GGA-PBEsol run on TiIrPt2 (P4/mmm), neutral Ti_Pt defect, 32-atom supercell finished: electronic DOS in a window of about ±0.4 eV centered on the Fermi energy = 0.533 states/eV per atom